Computed values

compound & space group & case & method & remark & highest phonon wavenumber at q = 0 (without LO–TO splitting) [1/cm] \\
\hline
AlPt2 & I4/mmm & - & DFT (PBE) & without LO-TO splitting & 337 \\
ordered Mg₂Sn₀.₅Si₀.₅O₄ & P3m1 & +1% [0001] uniaxial strain & DFT (PBEsol) & without LO-TO splitting & 880 \\
TaAl & P4/mmm & - & PET-OMat-S (machine-learned potential) & without LO-TO splitting & 295 \\
TaWAs₂ & Pmm2 & (100) plane strained biaxially by -3.6% & r2SCAN meta-GGA & without LO-TO splitting & 293 \\